Computed values

At the GGA-PBEsol level, Li7TaO6 (No. 146) ([11-20], [1-100] shear strain component = +4.5%) (remark: doubtful) shows a mean electron mass of 2.63 m_e.
According to PET-OMat-S (machine-learned potential), EuAg4Sn (No. 216) (remark: without LO-TO splitting) has a top optical phonon of 201 cm-1.